Simulation summary

| compound | symmetry | system | method | result | observed |
|---|---|---|---|---|---|
| SnTi<sub>3</sub>S<sub>8</sub> | R-3m, rhombohedral | - | r²SCAN+D3(BJ) | density 3.483 g/cm³; average nearest-neighbor distance 2.444 Å; a-axis lattice constant 6.974 Å; lattice parameter c 17.62 Å; mean distance between the tin site and the 6 closest atoms 2.531 Å | - |
| ordered Hf<sub>2.5</sub>Ti<sub>1.5</sub>Ta<sub>3</sub> | Pm, monoclinic | - | DFT-r2SCAN | density 13.02 g/cm³; average nearest-neighbor distance 2.862 Å; a-axis lattice constant 7.560 Å; b lattice parameter 4.583 Å; lattice parameter c 8.444 Å; lattice parameter β (conventional cell) 112.4 ° | - |
| CdGeBi<sub>2</sub> | I-42d, tetragonal | - | DFT-r2SCAN | density 7.186 g/cm³; average nearest-neighbor distance 2.796 Å; a-axis lattice constant 6.624 Å; lattice parameter c 12.70 Å; mean distance between the cadmium site and the 4 closest atoms 2.901 Å | - |
| Np<sub>2</sub>S<sub>5</sub> | P4<sub>2</sub>/nmc, tetragonal | - | DFT-PBEsol | density 8.364 g/cm³; average nearest-neighbor distance 2.565 Å; a-axis lattice constant 5.067 Å; lattice parameter c 9.813 Å; d<sub>avg</sub> (S site to first-shell neighbours) 2.720 Å | - |
| PdP2 | Pa-3 | - | DFT-r2SCAN | density 5.923 g/cm³; average nearest-neighbor distance 2.249 Å; a-axis lattice constant 5.737 Å; mean distance between the palladium site and the 6 closest atoms 2.411 Å | PdP2 (NiP2 type, C2/c): density = 5.631 g/cm³ (calculated from the unit cell) |
| ordered ZnS<sub>0.25</sub>Se<sub>0.25</sub>Te<sub>0.5</sub> | C2/m, monoclinic | - | DFT-r2SCAN | density 6.355 g/cm³; average nearest-neighbor distance 2.644 Å; a-axis lattice constant 13.05 Å; b lattice parameter 3.840 Å; lattice parameter c 6.646 Å; lattice parameter β (conventional cell) 99.90 ° | - |
| Fe<sub>6</sub>ZnGe | P4/mmm, tetragonal | - | DFT-r2SCAN | density 8.174 g/cm³; average nearest-neighbor distance 2.567 Å; a-axis lattice constant 3.640 Å; lattice parameter c 7.253 Å; mean distance between the zinc site and the 12 closest atoms 2.568 Å | - |
| Ag<sub>2</sub>ZnSiS<sub>2</sub>Se<sub>2</sub> | C2, monoclinic | - | DFT-r2SCAN | density 4.948 g/cm³; average nearest-neighbor distance 2.302 Å; a-axis lattice constant 13.38 Å; b lattice parameter 5.375 Å; lattice parameter c 5.409 Å; lattice parameter β (conventional cell) 113.5 ° | - |
| TaCoNi<sub>2</sub> | I4/mmm, tetragonal | - | DFT-r2SCAN | density 12.43 g/cm³; average nearest-neighbor distance 2.523 Å; a-axis lattice constant 3.568 Å; lattice parameter c 7.497 Å; minimum nearest-neighbour distance for Ni 2.523 Å | - |
| cubic antiperovskite Sr<sub>3</sub>SnO | - | -3% isotropic strain within the (001) plane | DFT-r2SCAN | density 5.050 g/cm³; average nearest-neighbor distance 2.730 Å; minimum distance from Sn to its nearest neighbors 3.534 Å; longest Sn bond length in the first coordination shell 3.618 Å; ε<sub>⊥</sub> (normal to the (001) plane) 1.555 % | unstrained Sr3SnO (perovskite type, Pm-3m): density = 4.78 g/cm³ |
| Sn<sub>5</sub>Cd<sub>2</sub>Se<sub>3</sub>Te<sub>4</sub> | Imm2, orthorhombic | - | DFT-PBEsol | density 6.647 g/cm³; average nearest-neighbor distance 2.971 Å; a-axis lattice constant 4.297 Å; b lattice parameter 6.117 Å; lattice parameter c 29.76 Å; mean distance between the cadmium site and the 6 closest atoms 2.966 Å | - |
| KLiZnS2 | I-4m2 | - | DFT-PBEsol | density 2.919 g/cm³; average nearest-neighbor distance 2.573 Å; a-axis lattice constant 3.908 Å; lattice parameter c 13.08 Å; mean distance between the potassium site and the 20 closest atoms 3.651 Å | - |
| ordered ZnS<sub>0.4</sub>Se<sub>0.2</sub>Te<sub>0.4</sub> | Cm, monoclinic | - | DFT-HSE06 | density 5.029 g/cm³; average nearest-neighbor distance 2.426 Å; a-axis lattice constant 13.52 Å; b lattice parameter 4.085 Å; lattice parameter c 9.993 Å; lattice parameter β (conventional cell) 119.8 ° | - |
| SrZrP<sub>2</sub>O<sub>8</sub> | P-3m1, trigonal | - | DFT-HSE06 | density 3.607 g/cm³; average nearest-neighbor distance 1.670 Å; a-axis lattice constant 5.236 Å; lattice parameter c 7.150 Å; mean distance between the zirconium site and the 6 closest atoms 2.060 Å | - |
| Ti<sub>5</sub>Ga<sub>2</sub> | C2/m, monoclinic | - | DFT-r2SCAN | density 5.537 g/cm³; average nearest-neighbor distance 2.737 Å; a-axis lattice constant 9.479 Å; b lattice parameter 3.714 Å; lattice parameter c 6.482 Å; lattice parameter β (conventional cell) 95.45 ° | - |
| Co2AgPd | P21/m | - | DFT-PBEsol | density 10.45 g/cm³; average nearest-neighbor distance 2.502 Å; a-axis lattice constant 4.592 Å; b lattice parameter 2.668 Å; lattice parameter c 8.798 Å; lattice parameter β (conventional cell) 101.6 ° | - |
| EuCd | Pnma, orthorhombic | - | DFT-PBEsol | density 7.379 g/cm³; average nearest-neighbor distance 3.162 Å; a-axis lattice constant 7.472 Å; b lattice parameter 5.034 Å; lattice parameter c 6.326 Å; mean distance between the cadmium site and the 9 closest atoms 3.254 Å | - |
| As<sub>2</sub>S<sub>2</sub>Se | R-3m, rhombohedral | - | r²SCAN+D3(BJ) | density 4.612 g/cm³; average nearest-neighbor distance 2.550 Å; a-axis lattice constant 3.656 Å; lattice parameter c 27.33 Å; mean distance between the arsenic site and the 3 closest atoms 2.496 Å | - |
| Ba<sub>2</sub>ZnSbBi | Cmc2<sub>1</sub>, orthorhombic | - | DFT-PBEsol | density 6.196 g/cm³; average nearest-neighbor distance 3.054 Å; a-axis lattice constant 4.773 Å; b lattice parameter 17.78 Å; lattice parameter c 8.471 Å; mean distance between the antimony site and the 2 closest atoms 2.773 Å | - |
| rutile TiO2 | P42/mnm | - | DFT-r2SCAN | density 4.230 g/cm³; average nearest-neighbor distance 1.952 Å; a-axis lattice constant 4.602 Å; lattice parameter c 2.961 Å; minimum nearest-neighbour distance for Ti 1.952 Å | density = 4.25 g/cm³ (rutile, from X-ray cell), a = 4.593, c = 2.961 Å (rutile) |
| VSi2 | Pnma | - | DFT-r2SCAN | density 4.422 g/cm³; average nearest-neighbor distance 2.442 Å; a-axis lattice constant 5.993 Å; b lattice parameter 3.232 Å; lattice parameter c 8.307 Å; mean distance between the vanadium site and the 9 closest atoms 2.555 Å | VSi2 (C40, P6222): density = 4.71 g/cm³ (calculated from X-ray cell) |
| In<sub>4</sub>Hf<sub>3</sub>PbTe<sub>4</sub> | Pm, monoclinic | - | r²SCAN+D3(BJ) | density 8.221 g/cm³; average nearest-neighbor distance 2.889 Å; a-axis lattice constant 7.514 Å; b lattice parameter 3.276 Å; lattice parameter c 14.08 Å; lattice parameter β (conventional cell) 93.32 ° | - |
| ZrTiMo2S8 | P-6m2 | - | r²SCAN+D3(BJ) | density 4.229 g/cm³; average nearest-neighbor distance 2.451 Å; a-axis lattice constant 3.303 Å; lattice parameter c 24.41 Å; mean distance between the titanium site and the 6 closest atoms 2.426 Å | - |
| Ag<sub>2</sub>ScTlS<sub>4</sub> | I-4, tetragonal | - | DFT-r2SCAN | density 4.946 g/cm³; average nearest-neighbor distance 2.495 Å; a-axis lattice constant 5.869 Å; lattice parameter c 11.57 Å; mean distance between the scandium site and the 4 closest atoms 2.460 Å | - |
| Er<sub>2</sub>CCl<sub>2</sub> | P-3m1, trigonal | - | rVV10 | density 6.436 g/cm³; average nearest-neighbor distance 2.614 Å; a-axis lattice constant 3.693 Å; lattice parameter c 9.118 Å; mean distance between the erbium site and the 6 closest atoms 2.638 Å | - |
| ordered TiS<sub>1.25</sub>Te<sub>0.75</sub> | P3m1, trigonal | - | r²SCAN+D3(BJ) | density 4.562 g/cm³; average nearest-neighbor distance 2.533 Å; a-axis lattice constant 3.523 Å; lattice parameter c 24.87 Å; mean distance between the titanium site and the 6 closest atoms 2.551 Å | - |
| C<sub>17</sub>H<sub>22</sub>B<sub>10</sub> | P-1, triclinic | at p = 0.5 GPa | rVV10 | density 1.302 g/cm³; average nearest-neighbor distance 1.171 Å; minimum distance from H to its nearest neighbors 1.086 Å; longest H bond length in the first coordination shell 1.190 Å | - |
| Ag<sub>2</sub>AuSbTe<sub>4</sub> | I-42m, tetragonal | - | DFT-r2SCAN | density 6.626 g/cm³; average nearest-neighbor distance 2.751 Å; a-axis lattice constant 6.401 Å; lattice parameter c 12.78 Å; mean distance between the gold site and the 4 closest atoms 2.732 Å | - |
| CaAl2S4 | I422 | - | DFT-r2SCAN | density 2.396 g/cm³; average nearest-neighbor distance 2.371 Å; a-axis lattice constant 7.239 Å; lattice parameter c 5.878 Å; mean distance between the aluminum site and the 4 closest atoms 2.254 Å | - |
| GaHfZr<sub>2</sub>N<sub>4</sub> | P2/m, monoclinic | - | DFT-PBEsol | density 8.987 g/cm³; average nearest-neighbor distance 2.201 Å; a-axis lattice constant 5.472 Å; b lattice parameter 3.121 Å; lattice parameter c 5.589 Å; lattice parameter β (conventional cell) 109.6 ° | - |
| FePd<sub>2</sub>Ga | P4/mmm, tetragonal | - | DFT-PBEsol | density 10.21 g/cm³; average nearest-neighbor distance 2.667 Å; a-axis lattice constant 3.873 Å; lattice parameter c 3.668 Å; mean distance between the palladium site and the 12 closest atoms 2.691 Å | - |
| AuAgZn<sub>2</sub>In<sub>2</sub> | P3m1, trigonal | - | DFT-r2SCAN | density 9.115 g/cm³; average nearest-neighbor distance 2.724 Å; a-axis lattice constant 4.411 Å; lattice parameter c 7.194 Å; d<sub>avg</sub> (Zn site to first-shell neighbours) 3.094 Å | - |